compound  symmetry  system  method  remark  result
4H-carborundum  -  Ti-vacancy pair (TiSi–VC), hk configuration, C(h) and Si(k) sites, total magnetic moment 0 μ_B for q = 0 and 1 μ_B for q = -1  HISS  the spin is unsure; a lower electronic state was found; such barriers missed their lab check, and real ones can be far lower  non-radiative electron-capture barrier by Marcus theory, starting from charge state 0 0.50 eV; activation barrier for capture of a hole at charge -1, Marcus model 1.29 eV
gaseous Mo(CO)5(PH3)  -  name: pentacarbonyl(phosphine)molybdenum  ωB97X-D3(BJ)  -  Hirshfeld charge of the molybdenum atom 0.14 e; lowest CO ligand charge (Hirshfeld) -0.08 e; max. signed Hirshfeld charge on one CO ligand -0.05 e; phosphine ligand charge (Hirshfeld) 0.16 e
wz-AlN:Zn,Ta with 8.33% Zn and 4.17% Ta as percentages of all cation sites  -  fully relaxed, single Al42Zn4Ta2N48 SQS  GGA-PBEsol  -  clamped static relative permittivity perpendicular to the c axis 8.90; static dielectric constant parallel to c at constant strain, ε∥^S 10.67
alpha-SnO  P4/nmm  interstitial Ag  HSE06 + a hydrogenic model with r²SCAN's band mass  an unsure finite-size correction; a lower state may be missing; less sure for a partly filled d or f shell; this method missed its lab check  (0/+) CTL above the VBM 0.33 eV; (0/+) CTL below the CBM 0.01 eV
bare Mo(110) surface  -  reaction C4H10O3P* → C4H10O2P* + O* at a full inhibitor layer of butylphosphonic acid (bound by BuPO3H2 → PC4H10O3* + ½ H2; 5.9 per nm²), 1.54 nm² supercell  transition-state theory on rev-vdW-DF2//r²SCAN+rVV10  r2SCAN+rVV10 missed its lab check on layers' densities and losses; a structure isn't fully relaxed; faster ways of decomposing weren't searched; other bonds change too; the product can fall back, so it assumes a further step that takes 1 s; the products may lie far above their lowest places  log10 of the net turnover frequency in s⁻¹ at 150 °C, neglecting competing reactions -3.6; log10 of the net turnover frequency in s⁻¹ at 250 °C, neglecting competing reactions -0.7; log10 of the net turnover frequency in s⁻¹ at 350 °C, neglecting competing reactions -0.3; log10 of the net turnover frequency in s⁻¹ at 450 °C, neglecting competing reactions -0.3
ScF3(100) at its fivefold site  -  ligand transfer F* + AlCl(CH3)2 → CH3* + AlFCl(CH3), which hands CH3 to a top Sc atom (originally bonded to 5 F), 1.62 nm² surface cell  RPBE//r²SCAN+rVV10  not checked against measurements; the product has a lower form  overall reaction energy, separated reactants to separated products 1.35 eV; desorption energy of the volatile product 1.51 eV
gas-phase reaction Al(CH3CH(CH2)CH3)2Cp → Al(CH3CH(CH2)CH3)(CH3)Cp + CH3CHCH2  -  -  RPBE//PBE0-D3(BJ)  the same calculation in ωB97M-V missed its lab check on main-group barriers; a bond opens before this saddle, over an unknown barrier  ΔH‡_298 (single step) 158.3 kJ mol⁻¹
adsorbed CH3CH2CH2CH2 on Rh(111)  -  -  rev-vdW-DF2  -  adsorbate net charge from Bader charge analysis -0.06 e; ΔWF on adsorption, 1.01 nm² per adsorbate -0.69 eV; highest unscaled harmonic adsorbate frequency ω_max 3010 cm⁻¹
tetragonal barium metatitanate  -  S replacing O (SO), Wyckoff 1b site, 2-fold coordinated by Ti, mean neighbour distance 2.05 Å  r2SCAN meta-GGA  the perfect host is probably unstable at 0 K  number of unpaired spins in charge state +3 1; number of unpaired spins in charge state +2 0.0; number of unpaired spins in charge state 0 0.0; local magnetic moment on the S atom in charge state +3, within its PAW sphere 0.32 μ_B
W self-diffusion along the Σ11 (113)[1-10] symmetric tilt grain boundary in bcc W  -  -  GGA-PBEsol  the same calculation in r2SCAN missed its lab check  energy of formation of a W vacancy 1.77 eV; self-interstitial formation energy in W 1.56 eV
intralayer Se interstitial in freestanding monolayer 2H-WSe2 under 4% biaxial tensile strain  -  -  r²SCAN+rVV10  such values missed their lab check  (+/2+) CTL above the VBM -0.50 eV; (+/2+) CTL below the CBM 1.62 eV; charge-state transition energy E(+2/+1) on the absolute vacuum scale -5.90 eV
a-InGaZnO4 at a low density of 5.53 g/cm³  -  Ga atom (with a share of the trapped electrons; neighbours O at 1.86, 1.88 and 2.03 Å; nearest metal Zn at 2.42 Å; 1.43 Å from the defect) at an O vacancy (charge 0; the missing O was bonded to 1 Ga and 2 Zn; nearest metals Ga at 1.4 Å, Zn at 1.8 Å, Ga at 2.9 Å, Zn at 3.1 Å and Ga at 3.8 Å)  HSE06 on r²SCAN geometries  such values missed their lab check; a learned potential made the glass  ⁷¹Ga quadrupolar coupling constant C_Q -28.5 MHz; asymmetry parameter η of the electric field gradient tensor 0.82